Simulation summary

Mg2AsP3 [C2] | DFT (PBEsol) (remark: doubtful) | mean electronic relative permittivity: 9.866 | long-wavelength refractive index (mean over directions): 3.141
B4HfZr [Pmmm] | r2SCAN meta-GGA | density of states within about 0.2 eV of the Fermi level: 0.090 states/eV per atom | Drude plasma energy (mean over directions): 4.661 eV | resistivity times mean free path, ρλ (mean over directions): 22.36 10⁻¹⁶ Ω m²